Calculated properties

one-shot HSE06 on r²SCAN+rVV10 orbitals and geometries run on unsupported 6-cation-layer HfO2 (101) slab cleaved from the tetragonal P42/nmc phase, indexed on a 3.6 × 3.6 × 5.2 Å cell, bare, doped with 1 Zr for Hf per 45 Å² cell, dopants in the second cation layer (remark: not checked against measurements; the doped film is only metastable; the k-mesh can miss a band edge) finished: IE (dopant-side face) = 7.91 eV, ionization energy at the surface far from the dopants = 7.90 eV, EA (surface nearest the dopants) = 2.05 eV, EEA at the face opposite the dopant side = 2.05 eV, calculated band-gap energy (counting any surface states) = 5.86 eV